Simulation summary

ωB97X-D3(BJ) run on the product complex of the gas-phase ligand exchange CuCl + Al(N(CH3)2)3 → Cu(N(CH3)2) + Al(N(CH3)2)2Cl, singlet finished: Al-Cl distance (bond that the reaction forms) = 2.16 Å, Al-Cl Mayer bond order (bond that the reaction forms) = 1.09
DFT (LDA) run on zinc-blende-type GaN alloyed with Ge, with cation-site fractions of 18.8% Ge and 6.25% compensating vacancies, stress-free, one quasi-random Ga36Ge9N48 cell (remark: not checked against measurements) finished: energy relative to the wurtzite phase = 24.7 meV per formula unit